Calculations on AlCa2Ge (#63) with HSE12s yield a density of states within about 0.2 eV of the Fermi level of 0.424 states/eV per atom. With MACE-MPA-0 (machine-learned potential), we obtain for Ag3In3TiZn3Zr2 (#35) a bulk modulus of 84 GPa. Calculations on cubic perovskite BaO3Ru with SevenNet-0 (machine-learned potential) yield a lowest optical phonon at the zone centre (negative if imaginary) of 113.7 cm⁻¹. Calculations on SrCaCdS3 (C2/c) with TASK yield a mean electron mass of 0.42 electron masses.